Li$_2$FeSiO$_4$ (space group P2/c, monoclinic) by r²SCAN+U => heat of formation -2.4 eV/atom
Mn2O3 (space group C2/m) by r²SCAN+rVV10 => heat of formation -1.9 eV/atom [experiment: Mn2O3 (cubic, Ia-3): formation enthalpy -959 kJ/mol]
Nb$_2$MoO$_8$ (space group Cm, monoclinic), spin polarization neglected by r²SCAN => heat of formation -2.6 eV/atom
CaWO4 (space group P2/c) by r²SCAN => heat of formation -2.8 eV/atom [experiment: CaWO4 (I41/a): formation enthalpy -2.8 eV/atom (298 K)]
BaPt$_2$Al$_4$Sn (space group P4mm, tetragonal) by r²SCAN => heat of formation -0.8 eV/atom
YRh4Cd (space group F-43m) by r²SCAN => heat of formation -0.5 eV/atom
Tl$_3$CrS$_4$ (space group I$\bar{4}$3m, cubic) by r²SCAN => heat of formation -0.5 eV/atom
NiCoFe2Se8 (space group P2/m) by r²SCAN+rVV10 => heat of formation -0.3 eV/atom